Calculated properties

| Crystal | Symmetry | Case | Functional | Result |
|---|---|---|---|---|
| Au5SbS4 | P-1 | - | r2SCAN+rVV10 | decomposition energy ΔE_d (compound minus competing phases) 45 meV per atom; cohesion energy 3.50 eV atom⁻¹ |
| tungsten iron germanide W4Fe2Ge | Cmmm | - | r2SCAN meta-GGA | mean atomic volume 14.7 A^3/atom |
| aluminum vanadium oxide Al3VO7 | R3 | - | r2SCAN meta-GGA | electronic dielectric permittivity ε_el (r2SCAN meta-GGA) 4.18 |
| magnesium scandium zirconium oxide MgSc2ZrO6 | R3 | - | r2SCANh | enthalpy of formation -3.63 eV atom⁻¹ |
| tin(II) chloride phosphate (Sn2(PO4)Cl) | P-1 | - | r2SCAN+rVV10 | computed minimum vertical gap between the valence and conduction bands 3.67 eV |
| palladium titanium nitride PdTi4N3 | P63/mmc | - | r2SCAN meta-GGA | mean atomic volume 11.1 A^3/atom |
| Zr3Se5 | Cmc21 | - | r2SCAN+rVV10 | total magnetic moment per atom 0.00 Bohr magnetons per atom |
| lithium cadmium tin telluride Li2CdSnTe4 | Pmn21 | (230)-oriented surface | r2SCAN+rVV10 | E_surf 0.31 J/m^2 |
| spinel cadmium chromite | - | - | r2SCAN+U | K_0 186 GPa |
| palladium aluminum oxide Pd2Al3O7 | P3 | - | r2SCAN meta-GGA | K_0 207 GPa |
| SrGePN3 | Cmc21 | - | r2SCAN meta-GGA | total magnetic moment per atom 0.00 Bohr magnetons per atom |
| sodium gallium niobium nitride Na2GaNb2N5 | P3m1 | - | r2SCAN meta-GGA | enthalpy of formation -0.88 eV atom⁻¹ |